Calculated properties

crystal  space group  case  functional  result
Ti3Mo5  P-4m2  -  HISS  computed band gap 0.00 eV
ordered W0.5Mo0.5SiC2  P3m1, #156  +1% strain applied along the [0001] axis  OFR2  density of states within about 0.2 eV of the Fermi level 0.415 states/eV per atom; energy relative to the unstrained cell 1.375 meV/atom; uniaxial stress, positive in tension 4.055 GPa